* (110)-oriented thortveitite-type Cd$_2$As$_2$O$_7$ surface, 5.5 Å thick film: GGA-PBEsol surface energy 0.58 J/m²